Formula & Symmetry & Method & Remark & net magnetization [μB/atom] \\
\hline
Zr4Ta9C11 & P-3m1 & r2SCAN & - & 0.0 \\
Ti3Ir2Au2 & I4/mmm & r2SCAN & the magnetic order is undecided & 0.2 \\
W2NiPt3 & Pmm2 & r2SCAN & - & 0.0 \\
Ni3GeSi5 & Imm2 & r2SCAN & - & 0.0 \\